Calculated properties

Q: What does PBE give for Al<sub>2</sub>MnMoHf<sub>2</sub> in Amm2, No. 38 ((010)-plane biaxial strain: +2%, cell clamped out of plane)?
A: The net spin moment is 0.22 μB/atom.

Q: What does PBEsol give for Al<sub>3</sub>Ga<sub>2</sub>P<sub>4</sub>As in R3m, No. 160?
A: The directional harmonic mean hole mass ⟨1/m<sub>h</sub>*⟩⁻¹ is 0.305 m_0, the arithmetic mean of the Voigt and Reuss shear moduli is 46.73 GPa, the Young's modulus (Voigt–Reuss–Hill average) is 118.0 GPa, the single-crystal elastic constant C11 is 153.8 GPa and the single-crystal elastic constant C12 is 51.72 GPa.